Within harmonic transition-state theory on rev-vdW-DF2, the surface reaction CHCHC(O)CHCHC* + O* ⟶ CCHCHC(O)CHC* + OH* on the Mo(110) slab (remark: this method missed its lab check on barriers) is found to have a log10 of the forward rate constant in s⁻¹ (200 °C, per site at unit coverages) of -2.9, a log10 of the forward rate constant in s⁻¹ (300 °C, per site at unit coverages) of -0.1, a log10 of the forward rate constant in s⁻¹ (400 °C, per site at unit coverages) of 1.8 and a log10 of the backward rate constant in s⁻¹ (300 °C, per site at unit coverages) of 7.7.

the reaction cyclo[CCCCH(O)CH]* → CCHCH(O)CC* on Ru(10-15) was studied in harmonic transition-state theory on rev-vdW-DF2 (remark: this method missed its lab check on barriers), where its log10 of the forward rate constant in s⁻¹ (200 °C) equals 5.4, its log10 of the forward rate constant in s⁻¹ (300 °C) equals 6.8, its log10 of the forward rate constant in s⁻¹ (400 °C) equals 7.7 and its log10 of the backward rate constant in s⁻¹ (300 °C) equals 0.8.